Calculated properties

| formula | space group | case | functional | result | measured |
|---|---|---|---|---|---|
| orthorhombic hafnium cobalt germanide HfCoGe | Pnma | - | r2SCAN | current spin polarization (I_maj − I_min)/(I_maj + I_min) 47 %; smallest principal value of the plasma frequency tensor 1.64 eV; free-carrier plasma frequency along the direction where it is highest 1.95 eV; electron mean free path–resistivity product λρ_0 36.9 10⁻¹⁶ Ω m²; ρ × λ (best axis) 32.1 10⁻¹⁶ Ω m²; ρ × λ (worst-case axis) 41.5 10⁻¹⁶ Ω m² | - |
| orthorhombic strontium vanadium oxide SrV₂O₅ | Pmmn | - | HSE06 | ΔE_f -2.87 eV atom⁻¹ | - |
| rhombohedral NaLiTlMgSbSe₄ (101̄1) surface | R3m | - | r2SCAN | surface formation energy 0.32 J/m² | - |
| cubic intermetallic ZrNi₄In (100) surface | F4̄3m | - | r2SCAN | surface formation energy 1.92 J/m² | - |
| monoclinic Ni₃Ga₅GeSe₁₂ | Cm | - | r2SCAN+rVV10 | mean atomic volume 22.7 Å³ per atom | - |
| monoclinic Si₂Te₂SeS | C2 | - | the study of doping limits (r2SCAN+rVV10, against HSE06's band edges) | p-type dopability limit above the valence band edge -0.59 eV | - |
| orthorhombic magnesium vanadium oxide Mg₃V₂O₈ | Cmce | - | G0W0@r2SCAN | calculated lowest direct energy gap at the G0W0 level including spin–orbit interaction 5.88 eV; calculated energy difference between the lowest direct and fundamental quasiparticle gaps (G₀W₀ including spin–orbit coupling) 0.00 eV | - |
| monoclinic gallium molybdenum oxide GaMoO₄ | C2/m | - | r2SCAN | mean atomic volume 12.4 Å³ per atom | - |
| CaCu5-type YCu5 | P6/mmm | (11-20) surface | r2SCAN | workfunction 3.98 eV | - |
| GdAl2 | Fd-3m | - | r2SCAN | ρ 5.73 g/cm3; E_compound − E_competing phases -101 meV/atom; E_coh per atom 4.31 eV atom⁻¹; D(E_F) 0.34 per eV per atom | density 5.689 g/cm³ (X-ray density) |
| triclinic Nd₆CuW₂O₁₃Cl₅ (010) surface | P1̄ | - | r2SCAN+rVV10 | surface formation energy 0.79 J/m² | - |
| cubic intermetallic ScVRu₂ (100) surface | Fm3̄m | - | r2SCAN | surface formation energy 2.52 J/m² | - |
| cubic molybdenum nickel arsenide Mo₆Ni₁₆As₇ (100) surface | Fm3̄m | no spin | r2SCAN | surface formation energy 1.70 J/m² | - |
| monoclinic NbTe₂ | - | - | optB86b-vdW | total magnetic moment per atom 0.00 μB/atom | - |
| tetragonal intermetallic NiPt₂Ag₂ | I4/mmm | - | r2SCAN | mean atomic volume 15.1 Å³ per atom | - |
| monoclinic Bi₂O₂(SO₄) | C2/c | - | r2SCAN+rVV10 | crystal elongation from the Wulff construction 1.13; flatness of the equilibrium crystal habit 1.02; percentage of total facet area from the dominant form in the equilibrium morphology 25 %; Wulff-averaged surface energy 0.64 J/m²; nanoparticle formation energy (size 5 nm) -1.485 eV atom⁻¹; sphericity of the equilibrium crystal shape 0.95 | - |